Relaxed structures from a DFT study of IrF6 adsorbed on Al/Ir-terminated IrAl(110) precovered with 9.8 F per nm²

They can include metastable forms and reference structures, such as a clean host or a free molecule. Learned potentials proposed many of the starting structures, and made any amorphous part.

A slab (Al32F16Ir33), relaxed in rev-vdW-DF2 with the first 32 atoms held:
81
Lattice="10.4141 0 0 -3.4714 9.8185 0 0 0 25" pbc="T T F"
Ir 0.868 1.227 6
Al 3.471 1.227 6
Ir 6.075 1.227 6
Al 8.678 1.227 6
Al 0 3.682 6
Ir 2.603 3.682 6
Al 5.207 3.682 6
Ir 7.81 3.682 6
Ir -0.868 6.136 6
Al 1.736 6.136 6
Ir 4.339 6.136 6
Al 6.943 6.136 6
Al -1.736 8.591 6
Ir 0.868 8.591 6
Al 3.471 8.591 6
Ir 6.075 8.591 6
Al 0 0 8.126
Ir 2.603 0 8.126
Al 5.207 0 8.126
Ir 7.81 0 8.126
Ir -0.868 2.455 8.126
Al 1.736 2.455 8.126
Ir 4.339 2.455 8.126
Al 6.943 2.455 8.126
Al -1.736 4.909 8.126
Ir 0.868 4.909 8.126
Al 3.471 4.909 8.126
Ir 6.075 4.909 8.126
Ir -2.603 7.364 8.126
Al 0 7.364 8.126
Ir 2.603 7.364 8.126
Al 5.207 7.364 8.126
Al 3.491 1.208 10.111
Ir 0.871 1.228 10.223
Ir 6.107 1.23 10.203
Al 8.71 1.218 10.191
Al -0.049 3.682 10.175
Ir 2.569 3.695 10.228
Ir 7.764 3.696 10.206
Ir -0.851 6.134 10.165
Ir 4.349 6.128 10.23
Al 6.947 6.125 10.246
Ir 0.908 8.554 10.195
Al 3.466 8.611 10.22
Ir 6.094 8.579 10.217
Al 5.166 3.703 10.323
Al 1.76 6.12 10.269
Al -1.731 8.626 10.284
Ir 7.871 0.028 12.104
Ir 9.409 2.519 12.096
Ir 0.678 4.9 12.104
Ir 2.843 0.075 12.206
Ir 4.261 2.241 12.191
Ir -2.44 7.241 12.225
Ir 2.736 7.343 12.151
Ir 6.114 4.945 12.282
Al 1.619 2.353 12.6
Al 6.762 2.358 12.666
Al 5.484 7.47 12.751
Al 0.182 7.574 12.767
Al 3.754 4.254 13.537
F 5.927 9.194 13.697
Al -2.634 9.38 13.731
F 0.529 1.428 13.828
F 3.15 5.877 13.754
F 2.005 3.618 13.895
F 1.705 8.524 13.897
F 6.523 0.95 13.964
F 7.239 3.5 13.992
F -0.752 4.538 13.986
Al 4.731 0.457 14.057
Al -1.607 6.032 14.162
F 5.407 6.85 14.419
F -0.128 6.971 14.519
F 4.289 4.003 15.211
Ir 6.07 4.952 15.297
F -2.27 8.906 15.288
F 4.255 0.749 15.611
F 7.87 5.851 15.625
F 6.594 3.5 16.368
F 5.313 5.964 16.679

A slab (Al32F16Ir33), relaxed in rev-vdW-DF2 with the first 32 atoms held:
81
Lattice="10.4141 0 0 -3.4714 9.8185 0 0 0 25" pbc="T T F"
Ir 0.868 1.227 6
Al 3.471 1.227 6
Ir 6.075 1.227 6
Al 8.678 1.227 6
Al 0 3.682 6
Ir 2.603 3.682 6
Al 5.207 3.682 6
Ir 7.81 3.682 6
Ir -0.868 6.136 6
Al 1.736 6.136 6
Ir 4.339 6.136 6
Al 6.943 6.136 6
Al -1.736 8.591 6
Ir 0.868 8.591 6
Al 3.471 8.591 6
Ir 6.075 8.591 6
Al 0 0 8.126
Ir 2.603 0 8.126
Al 5.207 0 8.126
Ir 7.81 0 8.126
Ir -0.868 2.455 8.126
Al 1.736 2.455 8.126
Ir 4.339 2.455 8.126
Al 6.943 2.455 8.126
Al -1.736 4.909 8.126
Ir 0.868 4.909 8.126
Al 3.471 4.909 8.126
Ir 6.075 4.909 8.126
Ir -2.603 7.364 8.126
Al 0 7.364 8.126
Ir 2.603 7.364 8.126
Al 5.207 7.364 8.126
Ir 0.903 1.216 10.156
Al 3.495 1.213 10.184
Ir 6.096 1.237 10.227
Al 8.701 1.246 10.163
Ir 2.597 3.688 10.216
Ir 7.788 3.675 10.229
Ir -0.87 6.133 10.194
Al 1.755 6.125 10.21
Ir 4.331 6.136 10.189
Al 6.935 6.127 10.153
Ir 0.87 8.602 10.224
Ir 6.098 8.57 10.184
Al -0.004 3.697 10.288
Al 5.162 3.684 10.3
Al -1.736 8.586 10.267
Al 3.447 8.562 10.323
Ir 6.106 5.006 12.13
Ir 7.748 7.233 12.122
Ir 2.551 0.132 12.195
Ir -0.678 2.301 12.188
Ir 4.126 2.464 12.208
Ir 0.747 5.046 12.221
Ir 4.546 9.761 12.152
Ir 2.41 7.392 12.268
Al 6.838 2.489 12.463
Al -0.087 7.495 12.612
Al -3.362 9.7 12.596
Al 1.644 2.477 13.187
F 4.744 0.817 13.71
F 7.793 3.435 13.754
Al -1.133 4.552 13.839
F 3.265 6.022 13.775
F 7.013 1.095 13.949
Al 3.812 4.338 13.865
F 8.279 5.973 13.925
F 5.684 6.491 13.921
Al 5.171 8.115 13.861
Al 2.553 9.302 13.986
F 2.09 3.857 14.312
F -0.439 7.844 14.336
F 6.667 8.963 14.352
F 1.476 1.29 14.602
Ir 3.165 0.087 14.934
F 3.931 8.546 15.051
F 4.824 4.222 15.178
F -0.515 4.107 15.316
F 1.471 9.033 15.423
F 3.618 1.743 15.733
F -1.472 9.201 16.232

A slab (Al32F16Ir33), relaxed in rev-vdW-DF2 with the first 32 atoms held:
81
Lattice="10.4141 0 0 -3.4714 9.8185 0 0 0 25" pbc="T T F"
Ir 0.868 1.227 6
Al 3.471 1.227 6
Ir 6.075 1.227 6
Al 8.678 1.227 6
Al 0 3.682 6
Ir 2.603 3.682 6
Al 5.207 3.682 6
Ir 7.81 3.682 6
Ir -0.868 6.136 6
Al 1.736 6.136 6
Ir 4.339 6.136 6
Al 6.943 6.136 6
Al -1.736 8.591 6
Ir 0.868 8.591 6
Al 3.471 8.591 6
Ir 6.075 8.591 6
Al 0 0 8.126
Ir 2.603 0 8.126
Al 5.207 0 8.126
Ir 7.81 0 8.126
Ir -0.868 2.455 8.126
Al 1.736 2.455 8.126
Ir 4.339 2.455 8.126
Al 6.943 2.455 8.126
Al -1.736 4.909 8.126
Ir 0.868 4.909 8.126
Al 3.471 4.909 8.126
Ir 6.075 4.909 8.126
Ir -2.603 7.364 8.126
Al 0 7.364 8.126
Ir 2.603 7.364 8.126
Al 5.207 7.364 8.126
Ir 0.845 1.235 10.16
Al 3.462 1.237 10.168
Ir 6.074 1.214 10.222
Al 8.667 1.229 10.178
Ir 2.6 3.704 10.165
Ir 7.848 3.671 10.212
Ir -0.837 6.13 10.21
Ir 4.364 6.11 10.232
Al 6.975 6.145 10.191
Al 1.785 6.156 10.234
Ir 0.824 8.615 10.218
Ir 6.052 8.587 10.189
Al 0.044 3.659 10.305
Al 5.221 3.656 10.329
Al -1.764 8.584 10.259
Al 3.456 8.578 10.271
Ir 2.311 0.209 12.131
Ir 7.886 0.064 12.154
Ir -0.719 2.251 12.199
Ir 4.258 2.343 12.184
Ir 6.107 4.958 12.219
Ir 0.87 5.054 12.244
Ir 7.738 7.37 12.194
Ir 2.424 7.486 12.233
Al -1.605 4.769 12.387
Al 5.128 7.368 12.557
Al 5.218 0.051 12.677
Al -0.134 7.558 12.8
F 3.097 5.143 13.354
Al 6.281 2.656 13.663
F 0.353 9.153 13.798
Al -3.025 9.504 13.834
F 7.968 2.357 13.908
Al 1.105 2.662 13.867
F 2.866 2.669 13.944
F 7.926 4.89 13.893
F 5.639 9.457 14.028
F 5.867 0.945 14.225
Al 4.627 5.014 14.296
F -0.12 6.627 14.386
F 5.01 6.767 14.412
F 2.433 7.395 14.569
F -2.518 8.177 14.772
F 0.816 1.141 14.867
Ir 1.636 5.641 14.933
F 5.598 3.659 15.059
F 0.834 3.738 15.265
F 3.425 4.96 15.674
F 0.807 5.986 16.596

A slab (Al32F16Ir33), relaxed in rev-vdW-DF2 with the first 32 atoms held:
81
Lattice="10.4141 0 0 -3.4714 9.8185 0 0 0 25" pbc="T T F"
Ir 0.868 1.227 6
Al 3.471 1.227 6
Ir 6.075 1.227 6
Al 8.678 1.227 6
Al 0 3.682 6
Ir 2.603 3.682 6
Al 5.207 3.682 6
Ir 7.81 3.682 6
Ir -0.868 6.136 6
Al 1.736 6.136 6
Ir 4.339 6.136 6
Al 6.943 6.136 6
Al -1.736 8.591 6
Ir 0.868 8.591 6
Al 3.471 8.591 6
Ir 6.075 8.591 6
Al 0 0 8.126
Ir 2.603 0 8.126
Al 5.207 0 8.126
Ir 7.81 0 8.126
Ir -0.868 2.455 8.126
Al 1.736 2.455 8.126
Ir 4.339 2.455 8.126
Al 6.943 2.455 8.126
Al -1.736 4.909 8.126
Ir 0.868 4.909 8.126
Al 3.471 4.909 8.126
Ir 6.075 4.909 8.126
Ir -2.603 7.364 8.126
Al 0 7.364 8.126
Ir 2.603 7.364 8.126
Al 5.207 7.364 8.126
Ir 0.912 1.23 10.215
Ir 6.099 1.214 10.182
Al 8.71 1.223 10.224
Ir 2.616 3.673 10.247
Al 5.231 3.688 10.212
Ir 7.826 3.673 10.209
Ir -0.887 6.138 10.218
Al 1.721 6.133 10.217
Ir 4.315 6.142 10.199
Al 6.936 6.131 10.177
Ir 0.833 8.587 10.197
Al 3.457 8.583 10.18
Ir 6.067 8.61 10.196
Al 3.507 1.208 10.273
Al -0.02 3.688 10.268
Al -1.756 8.601 10.28
Ir 7.706 0.005 12.069
Ir 2.518 7.461 12.1
Ir 4.441 2.448 12.2
Ir 9.469 2.454 12.199
Ir 0.797 4.976 12.201
Ir 6.015 5.069 12.17
Ir 7.57 7.385 12.181
Ir 2.531 0.041 12.274
Al 3.555 5.023 12.506
Al 1.782 2.483 12.563
Al -0.26 7.167 12.637
Al 7.004 2.659 12.707
Al 7.032 9.435 13.434
F 7.466 4.228 13.827
F 2.448 4.405 13.759
Al -1.135 4.565 13.824
F 9.98 1.212 13.918
F -1.482 6.373 13.947
F 3.759 6.616 13.877
Al 5.535 6.912 13.878
F 0.128 8.422 13.876
F 2.515 9.256 13.852
Al 5.269 0.999 13.982
F 5.331 8.743 13.974
F 1.95 2.039 14.286
F 6.775 1.861 14.424
F -2.76 9.054 15.085
Ir 2.507 0.128 15.185
F -0.599 4.062 15.306
F 6.108 6.459 15.364
F 4.341 0.98 15.471
F -0.491 8.49 16.269
F 1.814 1.194 16.556

A slab (Al32F10Ir32), relaxed in rev-vdW-DF2 with the first 32 atoms held:
74
Lattice="10.4141 0 0 -3.4714 9.8185 0 0 0 25" pbc="T T F"
Ir 0.868 1.227 6
Al 3.471 1.227 6
Ir 6.075 1.227 6
Al 8.678 1.227 6
Al 0 3.682 6
Ir 2.603 3.682 6
Al 5.207 3.682 6
Ir 7.81 3.682 6
Ir -0.868 6.136 6
Al 1.736 6.136 6
Ir 4.339 6.136 6
Al 6.943 6.136 6
Al -1.736 8.591 6
Ir 0.868 8.591 6
Al 3.471 8.591 6
Ir 6.075 8.591 6
Al 0 0 8.126
Ir 2.603 0 8.126
Al 5.207 0 8.126
Ir 7.81 0 8.126
Ir -0.868 2.455 8.126
Al 1.736 2.455 8.126
Ir 4.339 2.455 8.126
Al 6.943 2.455 8.126
Al -1.736 4.909 8.126
Ir 0.868 4.909 8.126
Al 3.471 4.909 8.126
Ir 6.075 4.909 8.126
Ir -2.603 7.364 8.126
Al 0 7.364 8.126
Ir 2.603 7.364 8.126
Al 5.207 7.364 8.126
Al 3.469 1.184 10.238
Ir 6.108 1.184 10.22
Ir 0.858 1.266 10.217
Al -0.021 3.689 10.226
Ir 2.575 3.699 10.244
Al 5.2 3.659 10.21
Ir 7.794 3.7 10.165
Ir -0.85 6.139 10.211
Ir 4.385 6.098 10.204
Al 1.766 6.161 10.234
Al -1.75 8.611 10.185
Ir 0.871 8.567 10.21
Al 3.443 8.59 10.24
Ir 6.076 8.6 10.191
Al 8.717 1.247 10.257
Al 6.989 6.127 10.279
Ir 4.443 9.766 12.147
Ir 4.342 2.361 12.162
Ir 9.309 2.688 12.201
Ir 6.191 4.73 12.209
Ir 0.877 4.932 12.159
Ir 2.877 7.218 12.204
Ir -2.501 7.471 12.221
Ir -0.967 9.752 12.246
Al 5.405 7.267 12.417
Al 6.807 2.247 12.625
Al 1.625 2.315 12.634
Al 0.249 7.598 12.669
Al 3.495 4.8 12.752
Al -1.792 5.115 13.13
Al 4.58 0.441 13.842
F 2.416 3.574 13.81
F -0.182 6.243 13.827
F 5.912 9.311 13.849
F 6.473 0.845 13.913
F 1.487 8.417 13.89
F 0.473 1.715 14.013
F 4.679 5.072 14.028
Al -2.759 9.67 14.05
F 8.375 4.584 14.706
F 4.15 0.842 15.393
F -2.39 9.217 15.598
